Calculated properties

| crystal | symmetry | system | functional | remark | result |
|---|---|---|---|---|---|
| rhenium molybdenum oxide (ReMoO₆) | No. 99 | - | vdW-DF2 | without LO-TO splitting | highest-frequency Γ mode without LO–TO splitting 878 cm⁻¹ |
| 2H-germanium carbide | - | - | GW (G₀W₀@PBEsol) | - | calculated energy band gap 3.17 eV |
| ordered Ga₀.₅Al₀.₅P₀.₅Sb₀.₅ | No. 25 | - | DFT (PBE) | - | Hill shear modulus 36.50 GPa; Hill-averaged Young's modulus 90.99 GPa; Poisson's ratio from the Hill-averaged bulk and shear moduli 0.246; Vickers hardness HV from an empirical formula 5.512 GPa; longitudinal wave velocity of the polycrystalline aggregate 5.137 km/s |
| potassium lithium aluminum phosphide (K₈LiAlP₄) | No. 12 | +1.5% (010) biaxial strain, out-of-plane dimension fixed | DFT (PBE) | - | mean nearest-neighbour (NN) spacing 2.862 Å; shortest center-to-vertex distance in the P coordination polyhedron 2.205 Å; largest P–ligand distance in the first coordination shell 2.366 Å |
| Ga2NP | P3m1 | - | DFT (PBE) | - | V/N 16.1 Å³ per atom |
| matlockite-type bismuthyl chloride | - | - | RPBE+D3 | - | Hill shear modulus 25.04 GPa; Hill-averaged Young's modulus 64.04 GPa; elastic stiffness coefficient c11 118.7 GPa; elastic stiffness coefficient c12 58.27 GPa; elastic stiffness coefficient c13 28.58 GPa |
| B2 RuAl | Pm-3m | -1.2% biaxial strain in the (001) plane | DFT (PBE) | without LO-TO splitting | highest-frequency Γ mode without LO–TO splitting 317 cm⁻¹ |
| ordered Mg₀.₅Zn₀.₅S₀.₅Se₀.₅ | No. 156 | ε_biax = +3% in the (0001) plane | TASK | - | directionally averaged hole effective mass (harmonic mean) 0.599 m0 |
| AuNi₂SbO₄ | No. 10 | - | MACE-MPA-0 (machine-learned potential) | - | bulk modulus K 111 GPa |
| ScSi2TaO8 | I-4m2 | - | DFT (PBEsol) | - | static k value 13.5 |
| rubidium molybdenum ruthenium arsenide (RbMoRuAs₂) | No. 119 | - | DFT (PBEsol) | - | density of states within about 0.2 eV of the Fermi energy 0.602 states/eV per atom |
| ordered In₀.₅Al₀.₅N | No. 156 | uniaxial strain ε = +1.5% along [0001] | DFT (PBEsol) | - | V/N 13.0 Å³ per atom |
| ordered Sn₀.₅Ge₀.₅Te | No. 26 | - | rev-vdW-DF2 | - | V/N 30.0 Å³ per atom |
| magnesium zirconium tin oxide (Mg₄ZrSnO₈) | No. 10 | - | MACE-MPA-0+D3(BJ) (machine-learned potential) | without LO-TO splitting | highest-frequency Γ mode without LO–TO splitting 682 cm⁻¹ |
| Zn4S3O | Cm | -2.4% biaxial strain in the (010) plane | HSE06@PBE | - | calculated energy band gap 1.98 eV |
| Al₂Cu intermetallic | No. 123 | - | DFT (PBE) | - | density of states within about 0.2 eV of the Fermi energy 0.307 states/eV per atom |